Simulation summary

## MoW2Rb6O12 (C2/m, no. 12)
DFT-r2SCAN results
formation energy: -2.33 eV per atom